Computed values

PET-OMAD-S (machine-learned potential) gives InGa5BP7 (R3m, No. 160) a shear modulus (Hill average) of 44.04 GPa, a Young's modulus (Hill average) of 111.8 GPa, an elastic constant C11 of 139.8 GPa, an elastic constant C12 of 52.75 GPa, an elastic constant C13 of 41.91 GPa and an elastic constant C33 of 179.0 GPa.